| compound | system | theory | remark | transition level above valence band of GaN (0/-1) [eV] |
|---|---|---|---|---|
| Ga3≡N• dangling bond near the Al2O3/GaN(0001) interface | in the GaN, 1.3 Å away from interface 2 with Al2O3, nitrogen face (000-1) | HISS | one site in one model; the same calculation in HSE06 failed its lab check on Si and SiC | 1.79 |